Computed values

crystal, symmetry, system, method, remark, result
"Sc-doped polar orthorhombic (Pca2_1) HfO2 with Sc on 6.25% of cation sites, compensating vacancies on 1.56% and uncompensated vacancies on 1.56% of the O sites", -, "stress-free, one quasi-random Hf30Sc2O62 cell, uniform polarization reversal through the tetragonal structure", r²SCAN+rVV10, not checked against measurements, "energy barrier for polarization reversal 71.1 meV per formula unit; ΔE(reversed − initial), same dopant site occupancy 14.9 meV per formula unit; spontaneous polarization Ps (half the switched charge along c) 50.4 μC/cm²"
the reaction CH3CHCH2* → CH3CCH2* + H* on Al-terminated θ-CuAl2(001), -, -, harmonic transition-state theory on optB88-vdW//rev-vdW-DF2, the same calculation in rev-vdW-DF2 missed its lab check on barriers, "log₁₀ of the forward rate constant kf (s⁻¹) at 200 °C 1.1; log₁₀ of the forward rate constant kf (s⁻¹) at 300 °C 3.2; log₁₀ of the forward rate constant kf (s⁻¹) at 400 °C 4.7; lg(k_rev/s⁻¹) at 300 °C, site-normalised, unit coverages 2.8; log10 of the reactive sticking coefficient at 300 °C -4.5"
non-crystalline In-Zn oxide of metal composition In:Zn = 1:1, -, "In atom (bonded to 5 O; 3.91 Å from the defect) at an O vacancy holding one H (charge +1; as H on metal; the missing O was bonded to 4 In; nearest metals In at 2.1 Å, In at 2.2 Å, In at 2.2 Å, In at 2.4 Å and Zn at 3.5 Å)", HSE06 on r²SCAN geometries, "such values missed their lab check, which had only other elements; a learned potential made the glass", indium-115 quadrupolar coupling C_Q 219 MHz
CsCl-type NiAl(110) / about 10 Å of melt-quenched Ti2ON / CsCl-type NiAl(110) junction, -, "the lowest in energy of 3 small samples, listed from the bottom up, close-packed rows parallel", PBEsol + Landauer transport, the same calculation in r2SCAN missed its lab check on sharp joins of pure metals; a learned potential made the glass; its magnetic state is unsure, RA 3.98 fΩ m²; average electron reflection coefficient 80.6 %; area-normalized Landauer conductance 0.2027 ×10¹⁵ S/m²
"clean, flat fcc Rh(211) surface", -, primitive surface cell, PBEsol + Boltzmann transport, the same calculation in r2SCAN missed its lab check, "fraction of drift momentum lost in surface scattering, 1 - p (0 if specular) 0.778; (ρ_film − ρ0)·t/2 for a thick film with two identical surfaces, averaged over current directions 4.62 μΩ cm nm; (ρ_film − ρ0)·t/2 for a thick film with two identical surfaces, j ∥ [01-1] 3.95 μΩ cm nm; (ρ_film − ρ0)·t/2 for a thick film with two identical surfaces, j ∥ [1-1-1] 5.28 μΩ cm nm; surface diffuseness 1 − p of the unrelaxed structure (0 = fully specular) 0.766; resistivity increase due to surface scattering times film thickness, per surface, for thick films with specularity set to zero 5.93 μΩ cm nm"
N at the Σ9 (221)[1-10] symmetric tilt grain boundary in fcc Ir, -, one solute atom per 0.89 nm², RPBE, the same calculation in r2SCAN missed its lab check, "solute binding energy at the most stable site relative to an interstitial site in bulk Ir, negative if bound -1.08 eV"
rhombohedral BTO, -, aluminum on the titanium site (Al_Ti), DD-RSH-CAM, this method missed its lab check, maximum stable charge state 1 e; minimum stable charge q_min -1 e
bare Mo(110), -, "reaction [C4H9O3P]H* + MoO2Cl2 → [C4H9O3P]MoOCl2(OH)* at a full inhibitor layer of butylphosphonic acid (bound by BuPO3H2 → PC4H10O3* + ½ H2; 5.9 per nm²), 1.54 nm² cell", optB88-vdW//r²SCAN+rVV10, not checked against measurements; a higher saddle may lie on the way, TS energy relative to separated reactants 2.23 eV
amorphous HfO2 film surface with an areal OH density of 6.7/nm², -, "reaction O-H* + MoO2Cl2 → O-MoO2Cl* + HCl at a full inhibitor layer of butylphosphonic acid (bound by BuPO3H2 + OH* → PC4H10O3* + H2O; 3.3 per nm²), 1.19 nm² cell", r²SCAN+rVV10, not checked against measurements; one patch of a glass that a learned potential made, "TS energy relative to separated reactants 0.12 eV; surface reaction barrier starting from the adsorbed state 0.89 eV; inhibitor-induced shift in transition-state energy (inhibited minus uninhibited surface, each at its best site) 1.24 eV; reaction energy to the adsorbed products, relative to the separated reactants -0.02 eV; reaction energy to the fully separated products, referenced to the separated reactants 0.08 eV"
the first transition state in the aqueous cleavage of the Sn-O bond of Sn(CH3)(OH)2-OSn(OH)2CH3 (a cluster model of a tin-oxo resist) by HF2⁻ with NH4⁺, -, "3 further explicit waters, etchant at 1 mol/L, its parts already together, a path on which the metal first binds the new group; at this point: Sn-F forms", ωB97M-V/SMD//B3LYP-D4, -, Wiberg bond index (WBI) for the Sn-O bond to the departing group 0.67; IAO atomic charge at the Sn centre 1.85 e; IAO-derived partial atomic charge on the O being displaced -1.01 e; Sn-F WBO (bond being formed) 0.04
nitrogen-on-oxygen substitutional defect in amorphous indium-gallium-zinc oxide (In:Ga:Zn molar ratio of 3:2:1), -, "at an O site originally bonded to Ga at 1.86 Å, Ga at 1.95 Å, In at 2.15 Å", HSE06 (relaxed in HSE06), "a learned potential made the glass; not checked against measurements, and a related check on crystals missed; one site in one model", effective U parameter (correlation energy) 0.18 eV
"dissociative attachment of a free electron to S3 (gas phase, products S2⁻ and S)", -, parent molecule: trisulfur, ωB97M-V//ωB97X-D3(BJ), not checked against measurements, thermochemical threshold Eth(0 K) 0.85 eV
the gas-phase reaction V(NtBu)Cl3 → V(NtBu)Cl2 + Cl, -, -, a collision-limit estimate on PBE0-D3(BJ), not checked against measurements, log10 of an upper bound on the high-pressure rate constant in s⁻¹ at 200 °C -18.7; log10 of an upper bound on the high-pressure rate constant in s⁻¹ at 300 °C -12.3; log10 of an upper bound on the high-pressure rate constant in s⁻¹ at 400 °C -7.8
Si(100)-(2×1):Cl with one Cl per dimer atom, -, "reaction Cl* + SiHCl3 → H* + SiCl4, 1.18 nm² cell, gas at 10 Pa", transition-state theory on HSE06-D3(BJ)//r²SCAN+rVV10, not checked against measurements, "250 °C desorption rate constant of the gaseous product, as log10(k/s⁻¹) 12.6"
"antipolar orthorhombic (Pbca) Hf0.5Zr0.5O2 doped with 3.12 cat.% Cd, charge-compensated by oxygen vacancies on 1.56% of the O sites", -, "stress-free, one quasi-random Zr16Hf15CdO63 cell", r²SCAN+rVV10, -, cell volume per cation 33.43 Å³
bare W(110), -, "tris(dimethylamino)silane adsorbed on a full inhibitor layer of butanethiol (bound by BuSH → C4H9* + S* + ½ H2; 2.7 per nm²), less one molecule per cell,, 1.48 nm² cell", transition-state theory on optB88-vdW//r²SCAN+rVV10, not checked against measurements; with estimated vibrations, molecular desorption activation energy from the local Arrhenius slope at 250 °C 0.98 eV; decadic logarithm of the molecular desorption rate constant in s⁻¹ at 150 °C 6.6; decadic logarithm of the molecular desorption rate constant in s⁻¹ at 250 °C 8.9; decadic logarithm of the molecular desorption rate constant in s⁻¹ at 350 °C 10.4
bare TiN(100), -, "MoO2Cl2 adsorbed on a full inhibitor layer of hexamethyldisilazane (bound by SiMe3(NHSiMe3) → Si2C6H18N* + ½ H2; 1.7 per nm²), less one molecule per cell,, 1.78 nm² cell, gas at 10 Pa", transition-state theory on r²SCAN+rVV10, not checked against measurements; its electronic state is in doubt; with estimated vibrations, "log10(equilibrium coverage) of the molecularly adsorbed species at 400 °C, as a fraction of sites and with reactions neglected 0.0"
interstitial O in amorphous In-Ga-O with an In/Ga atomic ratio of 1/1, -, "at a site where it rests at charge 0 as a peroxide ion, with O bonded to Ga at 1.91 Å, In at 2.34 Å, and O bonded to In at 2.13 Å, In at 2.28 Å, Fermi level at the conduction band minimum, against ½O2", HISS, "a learned potential made the glass; not checked against measurements, and a related check on crystals missed; a single hole may be bound too weakly; one site in one model; includes a lasting rearrangement of the glass", E_f (q = -1) -0.31 eV
cleavage of adsorbed CHNH into adsorbed HCN and one H adatom on the Si-terminated (021) face of TiSi2 in the C49 structure (lattice constants ordered a < c < b), -, -, harmonic transition-state theory on optB88-vdW//rev-vdW-DF2, the same calculation in rev-vdW-DF2 missed its lab check on barriers, "log₁₀ of the forward rate constant kf (s⁻¹) at 200 °C 5.4; log₁₀ of the forward rate constant kf (s⁻¹) at 300 °C 6.7; log₁₀ of the forward rate constant kf (s⁻¹) at 400 °C 7.6; lg(k_rev/s⁻¹) at 300 °C, site-normalised, unit coverages 4.0"
the reaction Si3H8* + F* → SiH3SiH2SiH2* + HF* on Si-terminated tetragonal MoSi2(112), -, -, optB88-vdW//rev-vdW-DF2, not checked against measurements, reaction energy with each species adsorbed separately 0.91 eV
molybdenum phosphide, "P-6m2, hexagonal", "freestanding 1.13-nm-thick (11-20)-oriented thin film, 7 atomic layers", DFT (r2SCAN), "magnetic here, unlike the bulk, perhaps spuriously", "relaxed interlayer spacing d_1,2 (layers numbered from the top) 1.572 Å; relaxed interlayer spacing d_2,3 (layers numbered from the top) 1.608 Å; relaxed interlayer spacing d_3,4 (layers numbered from the top) 1.628 Å"
O vacancy near the interface of Hf0.5Zr0.5O2 on SiO2 on Si(001), -, "1.7 Å into the amorphous SiO2 from interface 3, the second interface of SiO2 with Hf0.5Zr0.5O2, at a site bonded to 2 Si", TASK, one site in one model; one charge is only metastable; the same calculation in HSE06 missed its lab check, "trap energy ET − EV for the +1/0 transition, referenced to the Si valence band -1.15 eV"
amorphous In-Ga-Zn oxide (In:Ga:Zn = 2:1:1), -, "In atom (bonded to 5 O; 3.48 Å from the defect) at interstitial H (charge +1; as a hydroxyl; nearest metals Ga at 2.5 Å, In at 2.6 Å, In at 2.6 Å, Zn at 2.8 Å and In at 2.9 Å)", DFT (r2SCAN), "such values missed their lab check, which had only other elements; a learned potential made the glass; the sign means little, as η is near 1", indium-115 quadrupolar coupling C_Q -317 MHz; η (EFG) 0.98
zirconium disilicide, "Cmcm, orthorhombic", "H bound to the Zr vacancy, H next to 1 Si and 1 Zr", RPBE on rescaled r²SCAN geometries, not checked against measurements, ZPE-uncorrected E_bind(H_i–vacancy) with attraction taken as positive 0.47 eV